Computed values

[r2SCAN] GaP, gallium-site vacancy (V(Ga)), net charge -3 e (remark: such values missed their lab check, which had only other elements): initial-state P 2p binding-energy shift from the perfect crystal (mean over 4 atoms 2.1 Å from the defect's centre) = -1.64 eV, initial-state Ga 2p binding-energy shift from the perfect crystal (mean over 6 atoms 3.7 Å from the defect's centre) = -0.98 eV, initial-state Ga 2p binding-energy shift from the perfect crystal (mean over 6 atoms 3.8 Å from the defect's centre) = -0.99 eV
[r2SCAN] InP, zirconium on the indium site (Zr(In)), net charge +1 e (remark: such values missed their lab check, which had only other elements; one k-point can split like atoms by about 0.3 eV): initial-state P 2p binding-energy shift from the perfect crystal (mean over 4 atoms 2.5 Å from the defect's centre) = 0.13 eV, initial-state In 3d binding-energy shift from the perfect crystal (mean over 12 atoms 4.2 Å from the defect's centre) = 0.32 eV